DFT results

r²SCAN+D4 gives NbSe2 (P-3m1, No. 164) an enthalpy of formation of -1.0 eV/atom.
r²SCAN+U predicts that Co3Sr3O8 (P-3, No. 147) has an enthalpy of formation of -2.0 eV/atom.
r2SCAN meta-GGA gives NiPdZn2 (Fm-3m) an enthalpy of formation of -0.4 eV/atom.
r2SCAN meta-GGA gives CoMnCrSi (F-43m, No. 216) an enthalpy of formation of -0.3 eV/atom.
DFT (PBE) predicts that Zr2S3 (P6322, No. 182) has an enthalpy of formation of -1.6 eV/atom.
r2SCAN meta-GGA predicts that Ca2PtZn (Amm2) has an enthalpy of formation of -0.7 eV/atom.
r²SCAN+rVV10 predicts that RaP2F12 (R-3m, No. 166) has an enthalpy of formation of -3.2 eV/atom.
r²SCANh gives TaBiO4 (Cmc21, No. 36) an enthalpy of formation of -2.4 eV/atom.
r2SCAN meta-GGA gives BiCuYb (P63/mmc, No. 194) an enthalpy of formation of -0.5 eV/atom.
r2SCAN meta-GGA predicts that AgCsH2 (P4/mmm, No. 123) has an enthalpy of formation of -0.1 eV/atom.
As measured, LiClO4 (Pnma) has a formation enthalpy of -0.65768 eV/atom (298.15 K). HSE06 hybrid DFT predicts that LiClO4 (I-4, No. 82) has an enthalpy of formation of -0.6 eV/atom.
r2SCAN meta-GGA gives ZrHf6Sc2 (Cmcm, No. 63) an enthalpy of formation of 0.0 eV/atom.
DFT (PBE) gives CrAsS4 (P2/c, No. 13) an enthalpy of formation of -0.3 eV/atom.
Experimentally, Bi2O3 (P21/c) has a formation enthalpy of -573.9 kJ/mol. r²SCAN+rVV10 gives HP-Bi2O3 (P31c) an enthalpy of formation of -1.3 eV/atom.
DFT (PBE) predicts that La5Pb3N (I4/mcm) has an enthalpy of formation of -0.8 eV/atom.
r²SCAN+rVV10 gives HgBO2 (Cmce) an enthalpy of formation of -1.7 eV/atom.
r2SCAN meta-GGA gives TiHf3O4 (P-6m2, No. 187) an enthalpy of formation of -2.5 eV/atom.
r2SCAN meta-GGA gives GaNbO4 (P2/c) an enthalpy of formation of -2.6 eV/atom.
r²SCAN+rVV10 gives ReCl4 (P-1, No. 2) an enthalpy of formation of -0.9 eV/atom.
r2SCAN meta-GGA gives Co3VTi2B3 (Amm2, No. 38) an enthalpy of formation of -0.7 eV/atom.
r²SCAN+rVV10 gives Hf5MgTe2 (I4/mcm, No. 140) (ISPIN = 1) an enthalpy of formation of -0.3 eV/atom.
DFT (PBE) predicts that K2GeAs2 (Ibam, No. 72) has an enthalpy of formation of -0.4 eV/atom.
r²SCAN+rVV10 gives Lu3O6B (C2/m, No. 12) an enthalpy of formation of -3.6 eV/atom.
r²SCAN+rVV10 predicts that PtCa3I4 (P-3m1, No. 164) has an enthalpy of formation of -1.5 eV/atom.